Calculated properties

Cmce BaB2Se6(001) on R-3m KErS2(10-14) | r2SCAN+rVV10 | W$_{sep}$: 0.31 J/m2 | shortest nearest-neighbour distance across the interface: 3.09 Å | interface dipole barrier: 0.39 eV
La$_{2}$Zr$_{2}$O$_{7}$(110) (Fd$\bar{3}$m) deposited on BaMg$_{2}$P$_{2}$(0001) (P$\bar{3}$m1) | r2SCAN+rVV10 | W$_{sep}$: 0.87 J/m2 | shortest nearest-neighbour distance across the interface: 1.98 Å | interface dipole barrier: -0.77 eV